First-principles data

At the r2SCAN meta-GGA level, selenium at the sulfur position (next to 4 Ba and 2 La) in Ba5La3S8 (No. 166) (on 1 of 16 sublattice sites) shows an electronic density of states near the Fermi level (within about 0.4 eV) of 0.349 states/eV per atom.
According to HISS, the (010) ScIn2GaN4 surface (No. 8) (8.0 Å slab) has a theoretical energy gap of 0.6 eV.